Calculated properties

According to HSEsol, ZrPdAuIn in F-43m has an average volume per atom of 18 A^3/atom.
According to r2SCAN, Al4Ni3Ag in P-4m2 (uniaxial strain ε = +1.6% along [001]) has a unit-cell parameter a of 3.677 Å, a lattice constant c of 7.875 Å, a ρ_calc of 6.111 g/cm^3, a mean NN distance of 2.522 Å, a smallest first-neighbour distance of nickel of 2.503 Å and a distance from nickel to the furthest atom in its first coordination sphere of 2.897 Å.
At the PET-MAD-S 1.6 (machine-learned potential) level, Mg2Al6N in Fm-3m (remark: doubtful: the cell is unstable against strain in DFT) shows a polycrystalline longitudinal sound velocity of 5.353 km s⁻¹, a transverse acoustic velocity vT in polycrystalline form of 1.633 km s⁻¹ and a Debye temperature derived from elastic moduli of 220.3 K.
According to PBEsol, V2Ru3 in I4/mmm has a formation energy per atom of -0.1 eV atom⁻¹.
According to r2SCAN, Cu2HgSiS4 in I-42m has a lowest photon energy hν with α ≥ 10 μm⁻¹ of 1.960 eV, a reflectance at 589 nm of 27.25 %, a refractive index at 589 nm of 3.041, an optical constant k at λ = 589 nm of 0.625, a refractive index at 193 nm of 2.178 and an optical constant k at λ = 193 nm of 1.216.
At the r2SCAN level, Ga5Al3TeSe7 in P3m1 (pressurized to 3 GPa) shows a calculated band gap Eg of 0.6 eV.
At the HSE06 level, RuIr6Ni in P4/mmm shows a formation energy per atom of 0.0 eV atom⁻¹.
According to BEEF-vdW, SnGeSi4N8 in I-4 has an average electron effective mass of 0.40 mₑ.
According to TPSS, CoPt3GeSi3 in Pm (biaxially strained by -0.8% in the (010) plane) has a density of states N(E) averaged over approximately EF ± 0.2 eV of 0.285 states/eV per atom.
At the HSE12 level, RhSn2 in Cmce (biaxially strained by +1% in the (010) plane) shows a calculated band gap Eg of 0.0 eV. Experimentally, unstrained RhSn2 (C16, I4/mcm) has a band gap of 0 eV (a metal, no gap).
According to DD-PBE0, Lu3O4I in P4/mmm (keeping the Lu3O4At lattice) has a calculated band gap Eg of 3.1 eV.
At the PBEsol level, Ir2HgGa in Fm-3m shows a frequency of the lowest Γ-point optical mode (negative values denote imaginary frequencies) of 101.8 cm⁻¹.
At the HSE06+D3(BJ) level, tetracyanoethylene in P-43m shows a transverse acoustic velocity vT in polycrystalline form of 10.51 km s⁻¹ and a Debye temperature derived from elastic moduli of 1850 K.
At the HSE06 level, Ru2As2TeSe in P-1 shows an average volume per atom of 18 A^3/atom.
According to HLE17, ZrP2O6H2 in P-3m1 (+1.6% biaxial (0001) strain at constant perpendicular cell length) (remark: doubtful) has an average electron effective mass of 1.56 mₑ.
At the PBEsol level, BaVMnP2 in C2 shows a formation energy per atom of -0.8 eV atom⁻¹.
At the PBEsol level, NbRu in P4/nmm (remark: doubtful) shows an average vF of 2.659 10⁵ m/s.
At the PBEsol level, Pb2CdSnS4 in R-3m shows a calculated Eg (direct) of 0.237 eV.
At the HSE06 level, AgAu7CuSn2 in Cm (uniaxial strain ε = -0.75% along [100]) shows an average volume per atom of 19 A^3/atom.
At the PBEsol level, CsK3S2 in P-4m2 shows an average volume per atom of 35 A^3/atom.
According to PET-OMat-S (machine-learned potential), Cu6CoNi in P-6m2 (remark: without LO-TO splitting) has an ω_max(Γ) of 265 cm⁻¹.
According to HSE06, MgHg2ZnTe4 in P-4m2 has a calculated band gap Eg of 1.1 eV.
At the MACE-MPA-0 (machine-learned potential) level, Hf7Ru in I4/mmm (remark: doubtful: it relaxed to a cell whose proportions differ from the given one's by over 8%) shows a polycrystalline shear modulus in the Voigt-Reuss-Hill approximation of 28.17 GPa, a Young's modulus (Voigt–Reuss–Hill average) of 78.36 GPa, an elastic constant C11 of 154.6 GPa, an elastic constant C12 of 93.82 GPa, an elastic constant C13 of 109.0 GPa and an elastic constant C33 of 143.8 GPa.
At the PET-OMat-S (machine-learned potential) level, FeCoIn in P3m1 shows a frequency of the lowest Γ-point optical mode (negative values denote imaginary frequencies) of 111.4 cm⁻¹.